Calculated properties

Mg2ZnSe2S [Cmc2_1], Se-on-S antisite defect by DD-RSH-CAM → (0/+) CTL above the VBM 0.09 eV, (0/+) CTL below the CBM 4.30 eV
ordered Sr0.5Ca1.5Sn [Pmc2_1], (011)-oriented surface, terminated by SrSn over Ca, from the bulk band edges by DFT-HSE06 → EA 2.6 eV
LaCuOS (lanthanum copper oxysulfide) [P4/nmm], (100)-oriented surface, terminated by LaCuOS over LaCuOS by DFT-r2SCAN → γ_surf 0.8 J m-2
ZnO (zinc oxide), defect pair of Al substituting for Zn and Mg substituting for Zn by DFT-r2SCAN → minimum computed energy of the pair at 4.56 Å relative to the pair at its shortest separation (total charge +1) -0.01 eV